[r2SCAN] Y2MnGaC (P4/mmm, No. 123): average volume per atom = 19.1 Å³/atom